Computed values

At the DFT-PBEsol level, Ba4Zn2BiSb3 [#8] shows a Ba2ZnBi2–Ba2ZnSb2 mixing energy (Cmc21 endmembers as reference) of 0.031 meV atom⁻¹.
At the HSE12s level, the (010) facet of Zr2CoSi2 [#12] (film thickness 3.8 Å) (remark: doubtful: it includes the strain energy of another functional's geometry) shows a surface energy γ of 2.56 J/m2.
At the rVV10 level, F substituting for S in 1T-VS2 [P-3m1] (5.56% F) (remark: doubtful: the cells may differ in a second way, such as a distortion that only some of them made, so their differences needn't come from the stated change) shows a density of states N(E) averaged over approximately EF ± 0.4 eV of 0.538 states/eV per atom, a spin polarization P close to the Fermi level of -1.96 %, a total spin magnetic moment of the cell of 7.637 μ_B and a maximum atom-resolved spin moment of 0.851 μ_B.
According to DFT (LDA), MgIrLiZn [#22] has a density of states N(E) averaged over approximately EF ± 0.4 eV of 0.325 states/eV per atom.